First-principles data

formula  space group  theory  remark  result
2H-vanadium disulfide  -  r2SCAN+rVV10  -  magnetic moment per atom 0.32 μB per atom
HfPt₃Zn₂  No. 123  r2SCAN-L  doubtful: it relaxed to a cell whose proportions differ from the given one's by over 8%  calculated bandgap energy 0.00 eV